Computed values

r2SCAN + harmonic transition-state theory predicts that O diffusing interstitially in B2Hf [P6/mmm] (in the fastest direction, along [001], under 1 bar each of H2O and H2, as if the solution stayed dilute and no compound formed) (remark: not checked against measurements) has a base-10 logarithm of the permeability in atoms per meter per second at 100 °C of -49.9, a base-10 logarithm of the permeability in atoms per meter per second at 400 °C of -18.4 and a base-10 logarithm of the permeability in atoms per meter per second at 800 °C of -3.7.

r2SCAN+rVV10 + harmonic transition-state theory on rescaled r2SCAN geometries and vibrations predicts that Br migration by the interstitial mechanism in Pd [Fm-3m] (under 1 bar of Br2, as if the solution stayed dilute and no compound formed) (remark: not checked against measurements; run without spin, though r2SCAN would give the crystal moments; the small cell strains the interstitial, raising its energy; the small cell strains the saddle, raising its energy; the barrier differs much at the rougher settings that chose the path) has a base-10 logarithm of the permeability in atoms per meter per second at 100 °C of -41.4, a base-10 logarithm of the permeability in atoms per meter per second at 400 °C of -14.9 and a base-10 logarithm of the permeability in atoms per meter per second at 800 °C of -2.6.

r2SCAN+rVV10 + harmonic transition-state theory on rescaled r2SCAN geometries and vibrations predicts that I diffusing interstitially in CTa [Fm-3m] (at rest I takes a site of C and pushes that atom out, under 1 bar each of HI and H2, as if the solution stayed dilute and no compound formed) (remark: not checked against measurements; the small cell strains the interstitial, raising its energy; the small cell strains the saddle, raising its energy; a lower path may have been missed) has a base-10 logarithm of the permeability in atoms per meter per second at 100 °C of -246.8, a base-10 logarithm of the permeability in atoms per meter per second at 400 °C of -129.3 and a base-10 logarithm of the permeability in atoms per meter per second at 800 °C of -74.7.